Calculations on scandium zirconium carbide (ScZr₅C₆) in C2/m with r²SCAN yield a G-modulus of 153 GPa and a Young's modulus of 371 GPa. With r²SCAN, we obtain for intermetallic TiNi₁₄Al in P4/mmm a G-modulus of 100 GPa and a Young's modulus of 259 GPa.